First-principles data

Calculations on Ba3Zn2In2Ge4 in No. 164 with DFT (r2SCAN) yield an intensity reflection coefficient at 450 nm of 46 %, an intensity reflection coefficient at 550 nm of 45 %, an intensity reflection coefficient at 633 nm of 45 % and an intensity reflection coefficient at 650 nm of 47 %.